Simulation summary

We ran r²SCAN on a Ga atom (bonded to 4 O; 3.79 Å from the defect) at an O vacancy (charge 0; the missing O was bonded to 1 In, 1 Ga and 1 Zn; nearest metals Zn at 1.7 Å, Ga at 1.7 Å, In at 2.5 Å, Ga at 2.6 Å and In at 2.9 Å) in glassy InGaZnO4 (remark: such values missed their lab check; a learned potential made the glass; includes a lasting rearrangement of the glass) and found that its ⁷¹Ga quadrupole coupling C_Q (eQV_zz/h) is 31.5 MHz and its asymmetry η_Q of the quadrupole coupling tensor is 0.16.
We ran r²SCAN on a Ga atom (neighbours O at 1.84, 1.87, 2.02 and 2.08 Å; H at 1.60 Å; nearest metal Ga at 3.08 Å; 1.6 Å from the defect) at interstitial H (charge -1; as H on metal; nearest metals Ga at 1.6 Å, Ga at 2.4 Å, Ga at 2.7 Å, Ga at 2.8 Å and Zn at 3.4 Å) in amorphous In-Ga-Zn oxide (In:Ga:Zn = 1:2:1) (remark: such values missed their lab check; a learned potential made the glass; usually not the lowest form at this charge; the sign means little, as η is near 1) and found that its ⁷¹Ga quadrupole coupling C_Q (eQV_zz/h) is 19.7 MHz and its asymmetry η_Q of the quadrupole coupling tensor is 0.95.